DFT results

When Tm2TeS2 (Immm) is calculated with r2SCAN, the formation enthalpy is -2.03 eV per atom.
We ran r2SCAN on CuFe2O2F4 (P21/c) and found that its formation enthalpy is -2.01 eV per atom.
We ran PBEsol on AgLuSrTe3 (Cmcm) and found that its formation enthalpy is -1.15 eV per atom.
We ran r2SCAN on K2Ga4O7 (P-31m) and found that its formation enthalpy is -2.07 eV per atom.
We ran r²SCAN+D4 on P5N4Cl11 (P1) and found that its formation enthalpy is -0.74 eV per atom.
We ran r2SCAN on Ni3Li2H4 (I4/mmm) and found that its formation enthalpy is -0.13 eV per atom.
We ran r2SCAN on Li3In2GaSn3 (Imm2) and found that its formation enthalpy is -0.28 eV per atom.
When CuRhSi (Pnma) is calculated with r2SCAN, the formation enthalpy is -0.48 eV per atom.